Computed values

Within PBEsol, the band of the bend of SiH bonded to three Si (2 modes per cell) at the reacting site after the step Si2H6(g) → Si2H5* + H* (at neighbouring atoms of two dimers in one row (bare Si and bare Ge)) on (2×1) reconstruction of clean Si(001) (cell area 2.4 nm²) (remark: the product may have lower forms) is found to have an ω_harm (intensity-weighted mean) of 587 1/cm.

A complex of titanium incorporated on the silicon sublattice and nitrogen at an interstitial site in 4H-silicon carbide (space group P63mc) (4H polytype, charge -1, Cs symmetry, local vibrational mode: the 3rd highest of 4, mostly of atoms other than the defect's N) was studied in HSE06 at r2SCAN's lattice, where its harmonic frequency equals 1018 1/cm.

The band of the umbrella of CH3 bonded to Si (one mode per cell) at the reacting site after the step SiH3CH3(g) → SiH2CH3* + H* (at two bonded surface atoms (bare Ge and bare Ge)) on Ge(110) with adsorbed H covering the rest of the surface (cell area 1.4 nm²) was studied in r2SCAN+rVV10 (remark: the product may have lower forms), where its harmonic vibrational frequency equals 1263 1/cm and its harmonic wavenumber after deuteration (H → D) equals 991 1/cm.

The band of the Si-O stretch of OH bonded to Si (mixed with the motion of the slab's own bonds; one mode per cell) at the reacting site after the step O-H* + RuCp2 → O-Ru(C5H5)* + CpH on SiO2(101) (α-cristobalite, 4.9 single silanols/nm²) (cell area 1.6 nm²) was studied in rev-vdW-DF2 (remark: such values missed their lab check in r2SCAN+rVV10; the product may have lower forms), where its harmonic vibrational frequency equals 893 1/cm.

Within rev-vdW-DF2, the band of the Sn-F stretch of F bonded to Sn (6 modes per cell) on fluorinated rutile SnO2(110), with 4.7 terminal F and 4.7 bridging F per nm² (cell area 1.3 nm²) (remark: such values missed their lab check in r2SCAN+rVV10) is found to have an ω_harm (intensity-weighted mean) of 623 1/cm.

Within PBEsol, the band of the O-H stretch of weakly hydrogen-bonded OH bonded to two Al and Mo (one mode per cell) at the reacting site after the step O-H* + O-MoF5* → (O)2MoF4* + HF (earlier: MoF6 binds at O-H and loses F as HF) on hydroxylated α-Al2O3(0001) surface with 15.3 bridging OH groups per nm² (cell area 1.4 nm²) (remark: such values missed their lab check in r2SCAN+rVV10; the product may have lower forms) is found to have a harmonic vibrational frequency of 3612 1/cm.

Within PBEsol, the band of the torsion of OH bonded to Ga (mixed with the skeletal bend at NH bonded to three Ga; 6 modes per cell) on OH/H-terminated GaN(10-10) (one OH on each surface Ga, one H on each surface N) (cell area 1.0 nm²) (remark: less sure, as it couples to atoms that were held) is found to have an ω_harm (intensity-weighted mean) of 500 1/cm.

Nitrogen at an interstitial site in cubic diamond (carbon) (charge +1, C2 but nearly C2v symmetry, local vibrational mode: the 2nd highest of 3, mostly of atoms other than the defect's N) was studied in RPBE at r2SCAN's lattice, where its harmonic frequency equals 1549 1/cm.